Calculated properties

O-covered W(110) (0.50 ML, threefold sites, 2×1), surface W atom (bonded to 2 O and 10 W, and to O of the adsorbate; 1.1 Å below the adsorbate-free surface's top heavy atom) beside the adsorbed product of the step MeOH → OMe* + H* (MeOH dissociates at a bond to H), coverage 0.88 per nm² by r²SCAN ΔSCF on r²SCAN+rVV10 geometries (remark: its lab check passed, but had no case like this; the product may have lower forms) => core-level W 4f7/2 binding energy (from the Fermi level, calibrated to one measured line) 31.94 eV, core-level W 4f7/2 binding-energy shift (relative to the substrate's own line) 0.55 eV, initial-state part of the W 4f7/2 shift (relative to the substrate's own line) 0.67 eV, final-state (screening) part of the W 4f7/2 shift (relative to the substrate's own line) -0.12 eV